DFT results

formula, symmetry, functional, E_form [eV atom⁻¹]
silver lead sulfide (Ag₂PbS₃), "Cmc2₁, #36", PBEsol, -0.09
CsClF6, R-3m, PBEsol, -1.32